Computed values

- wurtzite Al0.67Sc0.33N with 18.8% Be on the cation sublattice compensated by V_N on 6.25% of N sites, zero stress, single Al23Sc16Be9N45 SQS, monodomain state: GGA-PBEsol (remark: the same calculation in r2SCAN+rVV10 missed its lab check) piezoelectric coefficient d33 41.6 pm/V, piezoelectric coefficient d31 -14.5 pm/V, piezoelectric coefficient d15 -0.8 pm/V, effective piezoelectric coefficient d33,f of a clamped film along c 19.51 pm/V
- the aqueous cleavage of the Si-O bond of Si(OH)3-OSiH3 (a cluster model of SiO2) by HF with acetic acid, 3 further explicit waters, etchant at 1 mol/L, its parts already together, an alternative to the lowest path found, associative path: PBE0-D3(BJ)/SMD//B3LYP-D4 (remark: this method missed its lab check) Gibbs free energy of activation ΔG‡ at 25 °C for the greatest climb from the reactants or any previously reached minimum 47.1 kJ mol⁻¹